DFT results

Q: What does DFT-PBEsol give for an ordered alloy with Ga on 1 of 16 Mo sites in Mo [Im-3m] (neutral Mo15Ga cell of symmetry Pm-3m, in tension along [100], other stresses relaxed) (remark: not checked against measurements; earlier instabilities weren't tested)?
A: The ideal tensile strength (first peak of the true stress) is 24.6 GPa, the engineering tensile strain at the peak stress is 12.5 % and the change in the ideal tensile strength from the pure host's is -18.2 %.

Q: What does HSE06 on r2SCAN geometries give for rhombohedral GeTe (germanium telluride) [R3m] (polar rhombohedral structure, uniaxial tension along [2-1-10], other stresses relaxed) (remark: the same calculation in r2SCAN missed its lab check; a rough estimate, from a coarse k-mesh; in r2SCAN an instability sets in before the peak)?
A: The ideal tensile strength (estimated at r2SCAN's peak strain) is 8.37 GPa.

Q: What does HSE06 on r2SCAN geometries give for BeSe [F-43m] (in tension along [100], other stresses relaxed) (remark: the same calculation in r2SCAN missed its lab check; in r2SCAN an instability sets in before the peak)?
A: The ideal tensile strength (estimated at r2SCAN's peak strain) is 37.4 GPa.

Q: What does DFT-r2SCAN give for hexagonal CrSi2 (chromium disilicide) [P6222] (C40-type, [10-10] tensile loading, transverse and shear stresses relaxed) (remark: this method missed its lab check)?
A: The ideal tensile strength (first peak of the true stress) is 27.1 GPa and the ratio of the ideal strength to the Young's modulus is 0.065.